{"compound": "NaDyS2", "space_group": "R-3m", "system": "+2% biaxial strain in the (11-20) plane, other dimensions held", "method": "MACE-MPA-0 (machine-learned potential)", "strain energy [meV per atom]": 5.475, "average in-plane stress (σxx + σyy)/2 (tensile > 0) [GPa]": 1.826}
{"compound": "rock salt SnSe", "system": "-4.5% [111] uniaxial strain, lateral dimensions fixed", "method": "DFT-r2SCAN", "strain energy [meV per atom]": 14.14, "σ (uniaxial, tension positive) [GPa]": -3.765}
{"compound": "In3Al2AsSb4", "space_group": "R3m", "system": "-1% biaxial strain in the (0001) plane", "method": "DFT-PBEsol", "strain energy [meV per atom]": 2.019, "average in-plane stress (σxx + σyy)/2 (tensile > 0) [GPa]": -1.055}
{"compound": "Ba2HfS2Se2", "space_group": "I4/mmm", "system": "+1.2% biaxial strain in the (001) plane", "method": "SG4", "strain energy [meV per atom]": 3.459, "average in-plane stress (σxx + σyy)/2 (tensile > 0) [GPa]": 1.668}
{"compound": "ordered In0.75Al0.25As", "space_group": "R3m", "system": "+2.4% [11-20] uniaxial strain, lateral dimensions fixed", "method": "DFT-PBEsol", "strain energy [meV per atom]": 4.712, "σ (uniaxial, tension positive) [GPa]": 2.322}
{"compound": "Mg2SiO4", "space_group": "P-3m1", "system": "+2% (0001) biaxial strain", "method": "PET-OMAD-S (machine-learned potential)", "strain energy [meV per atom]": 5.814, "average in-plane stress (σxx + σyy)/2 (tensile > 0) [GPa]": 4.267}
{"compound": "ordered SrSe0.8Te0.2", "space_group": "Immm", "system": "under uniaxial strain of +1.2% in the [001] direction", "method": "DFT-r2SCAN", "strain energy [meV per atom]": 0.887, "σ (uniaxial, tension positive) [GPa]": 0.735}
{"compound": "GaIr2Hf", "space_group": "I4/mmm", "system": "-2.4% (001) biaxial strain, out-of-plane dimension fixed", "method": "PET-OMat-S (machine-learned potential)", "strain energy [meV per atom]": 28.40, "average in-plane stress (σxx + σyy)/2 (tensile > 0) [GPa]": -12.66}
{"compound": "hexagonal MoTe2", "system": "[11-20], [0001] shear strain component = +1.2%", "method": "vdW-DF-cx", "strain energy [meV per atom]": 0.301, "shearing stress (τ) [GPa]": 0.255}
{"compound": "ordered InAs0.25P0.75", "space_group": "Pm-3m", "system": "under uniaxial strain of -1% in the [110] direction", "method": "GFN1-xTB (tight binding)", "strain energy [meV per atom]": 0.358, "σ (uniaxial, tension positive) [GPa]": -0.633}
{"compound": "AuLuGe", "space_group": "P6_3mc", "system": "under uniaxial strain of -1% in the [1-100] direction", "method": "PET-OMAD-S (machine-learned potential)", "strain energy [meV per atom]": 0.643, "σ (uniaxial, tension positive) [GPa]": -1.069}
{"compound": "SnAg2MgSe4", "space_group": "I-42m", "system": "+0.5% (100) biaxial strain", "method": "rMS-RPBEl", "strain energy [meV per atom]": 0.157, "average in-plane stress (σxx + σyy)/2 (tensile > 0) [GPa]": 0.191}
{"compound": "LaYO3", "space_group": "P3m1", "system": "-0.75% biaxial strain in the (0001) plane", "method": "DFT-r2SCAN", "strain energy [meV per atom]": 1.504, "average in-plane stress (σxx + σyy)/2 (tensile > 0) [GPa]": -2.021}
{"compound": "ordered Si0.5Ge0.5", "space_group": "P-3m1", "system": "-0.75% (0001) biaxial strain", "method": "DFT-r2SCAN", "strain energy [meV per atom]": 1.738, "average in-plane stress (σxx + σyy)/2 (tensile > 0) [GPa]": -1.650}
{"compound": "Cs2RbTlPd2S4", "space_group": "Cm", "system": "+2.25% shear strain between [001] and [010]", "method": "DFT-PBEsol", "strain energy [meV per atom]": 1.023, "shearing stress (τ) [GPa]": 0.542}
{"compound": "CdK2Br2Cl2", "space_group": "C2/m", "system": "-0.75% (001) biaxial strain", "method": "DFT-r2SCAN", "strain energy [meV per atom]": 0.271, "average in-plane stress (σxx + σyy)/2 (tensile > 0) [GPa]": -0.189}
{"compound": "ordered MnFeHf0.5Zr0.5Si2", "space_group": "C222", "system": "[010], [001] shear strain component = +1.8%", "method": "SevenNet-0 (machine-learned potential)", "remark": "doubtful: it relaxed to a cell whose proportions differ from the given one's by over 8%", "strain energy [meV per atom]": 0.842, "shearing stress (τ) [GPa]": 1.071}
{"compound": "ordered PbS0.4Se0.6", "space_group": "I4/mmm", "system": "+3% (001) biaxial strain, out-of-plane dimension fixed", "method": "PET-OMAD-S (machine-learned potential)", "strain energy [meV per atom]": 19.10, "average in-plane stress (σxx + σyy)/2 (tensile > 0) [GPa]": 3.444}
{"compound": "TiBaLi2O4", "space_group": "I-42m", "system": "under uniaxial strain of +1.5% in the [001] direction", "method": "DFT (LDA)", "strain energy [meV per atom]": 0.888, "σ (uniaxial, tension positive) [GPa]": 1.600}
{"compound": "wurtzite BP", "system": "+1.5% (10-10) biaxial strain, out-of-plane dimension fixed", "method": "r2SCAN+D3(BJ)", "strain energy [meV per atom]": 7.349, "average in-plane stress (σxx + σyy)/2 (tensile > 0) [GPa]": 6.814}
{"compound": "Ca4Sr2TeSe5", "space_group": "C2", "system": "[100], [010] shear strain component = +1.12%", "method": "SevenNet-l3i5+D3(BJ) (machine-learned potential)", "strain energy [meV per atom]": 0.271, "shearing stress (τ) [GPa]": 0.278}
{"compound": "Sc2Sr3O5S", "space_group": "P4/mmm", "system": "+0.75% (001) biaxial strain", "method": "AM05", "strain energy [meV per atom]": 1.328, "average in-plane stress (σxx + σyy)/2 (tensile > 0) [GPa]": 1.779}
{"compound": "Li2PbGeS3Se", "space_group": "Cm", "system": "-1% biaxial strain in the (010) plane", "method": "DFT (LDA)", "strain energy [meV per atom]": 1.095, "average in-plane stress (σxx + σyy)/2 (tensile > 0) [GPa]": -0.865}
{"compound": "ordered Cs0.25Rb0.25Li0.5I", "space_group": "Imm2", "system": "-1% (100) biaxial strain", "method": "MACE-MPA-0 (machine-learned potential)", "strain energy [meV per atom]": 0.519, "average in-plane stress (σxx + σyy)/2 (tensile > 0) [GPa]": -0.197}
{"compound": "MoP2", "space_group": "Cmc2_1", "system": "+2% (100) biaxial strain, out-of-plane dimension fixed", "method": "PET-MAD-S 1.6 (machine-learned potential)", "strain energy [meV per atom]": 13.38, "average in-plane stress (σxx + σyy)/2 (tensile > 0) [GPa]": 6.949}
{"compound": "γ-CuTi", "system": "[100], [001] shear strain component = +1.5%", "method": "EAM (force field)", "strain energy [meV per atom]": 0.736, "shearing stress (τ) [GPa]": 1.097}
{"compound": "TaInO4", "space_group": "Cmmm", "system": "under uniaxial strain of +1% in the [100] direction", "method": "PET-OMat-S (machine-learned potential)", "strain energy [meV per atom]": 1.534, "σ (uniaxial, tension positive) [GPa]": 3.823}
{"compound": "Al2GaPAs2", "space_group": "I-4m2", "system": "+2.4% (001) biaxial strain", "method": "DFT-PBEsol", "strain energy [meV per atom]": 8.526, "average in-plane stress (σxx + σyy)/2 (tensile > 0) [GPa]": 2.583}
{"compound": "ordered In0.25Al0.75N", "space_group": "P3m1", "system": "+0.8% (0001) biaxial strain", "method": "DFT (LDA)", "strain energy [meV per atom]": 1.677, "average in-plane stress (σxx + σyy)/2 (tensile > 0) [GPa]": 3.017}
{"compound": "rutile GeO2", "space_group": "P42/mnm", "system": "-2% uniaxial strain along [001]", "method": "AM05", "strain energy [meV per atom]": 5.265, "σ (uniaxial, tension positive) [GPa]": -8.941}
{"compound": "ordered InAs0.4Sb0.6", "space_group": "Imm2", "system": "-3% (001) biaxial strain", "method": "PET-OMat-S (machine-learned potential)", "strain energy [meV per atom]": 10.81, "average in-plane stress (σxx + σyy)/2 (tensile > 0) [GPa]": -1.789}
{"compound": "monoclinic Y2O3", "space_group": "C2/m", "system": "+2.25% uniaxial strain along [100], other dimensions held", "method": "DFT-r2SCAN", "strain energy [meV per atom]": 4.265, "σ (uniaxial, tension positive) [GPa]": 4.331}